Calculated properties

crystal  symmetry  case  functional  remark  result
BiCo6InN2  P4/mmm  -  PBEsol  -  net moment 0.56 μB per atom
SnGeSiN4  No. 6  -  PBE  -  calculated band gap 1.69 eV
SnCSiO6  No. 3  -  mBJ  -  calculated smallest direct gap 5.221 eV
YInN2  No. 166  -  WC  -  calculated smallest direct gap 1.032 eV
NbSi5C6  No. 156  -  SevenNet-0 (machine-learned potential)  -  energy of formation -0.21 eV per atom
SnO  No. 129  using the PbO cell parameters  LDA  -  elastic constant C33 15.16 GPa; elastic constant C44 13.62 GPa; Poisson's ratio (Hill average) 0.143
KScTi2O6  No. 25  -  LAK  doubtful: it includes the strain energy of another functional's geometry  energy of formation -3.29 eV per atom
SiSn  No. 8  biaxially strained by -1% in the (001) plane  MACE-MPA-0+D3(BJ) (machine-learned potential)  -  energy relative to the unstrained cell 1.453 meV/atom; mean in-plane stress, positive in tension -0.888 GPa